First-principles data

Within r²SCAN shifted to the HSE06 gap, triclinic copper titanium fluoride (CuTiF6) (P-1, no. 2) is found to have a refractive index extrapolated to infinite wavelength of 1.56, a high-frequency relative permittivity of 2.45, a n(589 nm) of 1.58, a Δn (long-wavelength limit) of 0.050, a 589 nm birefringence of 0.052 and a Vd of 52. Within r²SCAN + SOC, CaP2O6 (C2/c) is found to have a magnitude of the valence-band spin splitting of 0.00 meV, a linear spin-splitting coefficient for holes of 0.00 eV Å, a spin splitting ΔCB of 0.00 meV and a spin-splitting parameter α of the conduction band of 0.00 eV Å.